At the DFT-r2SCAN level, Ta3AlB8 [P6/mmm] shows a Re εr at 633 nm wavelength of -6.1 and an imaginary permittivity ε″ at 633 nm of 23. According to DFT-r2SCAN, Ni3CuZn2 [P4/mmm, No. 123] has a Re εr at 633 nm wavelength of -8.8 and an imaginary permittivity ε″ at 633 nm of 15. According to DFT-r2SCAN, CaRhGa [Pnma, No. 62] has a Re εr at 633 nm wavelength of -4.9 and an imaginary permittivity ε″ at 633 nm of 19. At the DFT-r2SCAN level, Rh4IrIn5 [P4/mmm, No. 123] shows a Re εr at 633 nm wavelength of 0.35 and an imaginary permittivity ε″ at 633 nm of 15. According to DFT-r2SCAN, Sc6SnGe2Se3 [C2/m] has a Re εr at 633 nm wavelength of 4.2 and an imaginary permittivity ε″ at 633 nm of 14. At the r2SCAN+rVV10 level, BaPdBiSb [Cmcm, No. 63] shows a Re εr at 633 nm wavelength of -1.3 and an imaginary permittivity ε″ at 633 nm of 11. According to DFT-r2SCAN, RbAu5 [P6/mmm, No. 191] has a Re εr at 633 nm wavelength of 1.5 and an imaginary permittivity ε″ at 633 nm of 7.4. According to DFT-r2SCAN, Y3Cu2In9 [Immm, No. 71] has a Re εr at 633 nm wavelength of -5.2 and an imaginary permittivity ε″ at 633 nm of 26. According to DFT-r2SCAN, Zr2Ni2Al [P4/mbm] has a Re εr at 633 nm wavelength of 2.7 and an imaginary permittivity ε″ at 633 nm of 22. According to DFT-r2SCAN, Pt3CuSi5 [C2/c, No. 15] has a Re εr at 633 nm wavelength of -3.1 and an imaginary permittivity ε″ at 633 nm of 9.6. At the DFT-r2SCAN level, YPdSn3 [I4mm] shows a Re εr at 633 nm wavelength of -2.3 and an imaginary permittivity ε″ at 633 nm of 32. According to DFT-r2SCAN, CaLaGa [Cmcm, No. 63] has a Re εr at 633 nm wavelength of -1.7 and an imaginary permittivity ε″ at 633 nm of 16. At the DFT-r2SCAN level, LaPt2In2 [I4/mmm, No. 139] shows a Re εr at 633 nm wavelength of -3.1 and an imaginary permittivity ε″ at 633 nm of 8.9. At the DFT-r2SCAN level, CaPd2Sb2 [I4/mmm, No. 139] shows a Re εr at 633 nm wavelength of -1.2 and an imaginary permittivity ε″ at 633 nm of 13. According to DFT-r2SCAN, Hf2Mo [I4/mmm, No. 139] has a Re εr at 633 nm wavelength of 2.2 and an imaginary permittivity ε″ at 633 nm of 16. According to DFT-r2SCAN, PdPt2Ge4 [C2/m, No. 12] has a Re εr at 633 nm wavelength of -1.5 and an imaginary permittivity ε″ at 633 nm of 23. At the DFT-r2SCAN level, Ho2NiAs2 [P63/mmc, No. 194] shows a Re εr at 633 nm wavelength of 7.9 and an imaginary permittivity ε″ at 633 nm of 9.2. At the DFT-r2SCAN level, LaCu2GaP [I4mm, No. 107] shows a Re εr at 633 nm wavelength of 5.2 and an imaginary permittivity ε″ at 633 nm of 16. According to DFT-r2SCAN, tricopper silicide [P63/mmc, No. 194] has a Re εr at 633 nm wavelength of 0.30 and an imaginary permittivity ε″ at 633 nm of 8.1. According to DFT-r2SCAN, Pd3CuTe [P21/m, No. 11] has a Re εr at 633 nm wavelength of -4.7 and an imaginary permittivity ε″ at 633 nm of 17. At the DFT-r2SCAN level, CaLa3Zn4 [P4/mmm, No. 123] shows a Re εr at 633 nm wavelength of -5.7 and an imaginary permittivity ε″ at 633 nm of 21. At the DFT-r2SCAN level, La3Ru2Zn [P4/mmm, No. 123] shows a Re εr at 633 nm wavelength of 0.57 and an imaginary permittivity ε″ at 633 nm of 24. According to DFT-r2SCAN, HfRh2Pt [P4/mmm, No. 123] has a Re εr at 633 nm wavelength of 2.0 and an imaginary permittivity ε″ at 633 nm of 16. At the DFT-r2SCAN level, hexagonal zirconium(II) oxide shows a Re εr at 633 nm wavelength of 25 and an imaginary permittivity ε″ at 633 nm of 20.